[WC] (010) TiTaAl4 surface (Cmcm), 12.2 Å thick film (remark: doubtful: it includes the strain energy of another functional's geometry): surface energy σ = 1.97 J/m^2
[HSEsol+SOC] ThNiPb (F-43m), (110) surface, 9.3 Å film (remark: doubtful: it includes the strain energy of another functional's geometry): surface energy σ = 1.47 J/m^2
[MACE-MPA-0 (machine-learned potential)] (10-10) hexagonal dichromium nitride surface, 12.3 Å thick film: surface energy σ = 2.58 J/m^2
[HSE06 hybrid DFT] ZnTiO3 (P-1), (001) surface, 10.0 Å film: surface energy σ = 0.57 J/m^2
[GGA-PBEsol] (11-20) CaAlAsO surface (P6_3mc), 7.8 Å thick film: surface energy σ = 0.85 J/m^2
[r2SCAN+SOC] (101) Hf2Cu2Ga surface (P4/mbm), 13.2 Å thick film (remark: doubtful: it includes the strain energy of another functional's geometry): surface energy σ = 2.15 J/m^2
[SevenNet-l3i5 (machine-learned potential)] HfNiGe (F-43m), (110) surface, 8.2 Å film: surface energy σ = 1.56 J/m^2
[r2SCAN meta-GGA] (010) LaPdZn2Si surface (Imm2), 8.6 Å thick film: surface energy σ = 1.20 J/m^2
[GGA-PBEsol] (001) rocksalt cerium monoxide surface, 12.3 Å thick film: surface energy σ = 1.28 J/m^2
[HISS] (100) TiCu4 surface (Pnma), 8.9 Å thick film (remark: doubtful: it includes the strain energy of another functional's geometry): surface energy σ = 1.88 J/m^2
[HSE06 hybrid DFT] KIrS2 (P-3m1), (11-20) surface, 7.3 Å film: surface energy σ = 0.91 J/m^2
[PET-OMat-S (machine-learned potential)] ZrRuRhGa (F-43m), (110) surface, 4.4 Å film: surface energy σ = 1.70 J/m^2
[PET-OMat-S (machine-learned potential)] (100) ScRhCoSi2 surface (I-4m2), 3.8 Å thick film: surface energy σ = 1.88 J/m^2
[HISS] (11-20) CaAuAs surface (P6_3mc), 6.6 Å thick film (remark: doubtful: it includes the strain energy of another functional's geometry): surface energy σ = 0.61 J/m^2
[rev-vdW-DF2] (110) Nb4VIr5 surface (P4/mmm), 6.0 Å thick film (remark: doubtful: it includes the strain energy of another functional's geometry): surface energy σ = 3.09 J/m^2
[DFT-LDA] (100) Zr2Pt2Ga surface (C2/c), 13.3 Å thick film (remark: doubtful: it includes the strain energy of another functional's geometry): surface energy σ = 2.38 J/m^2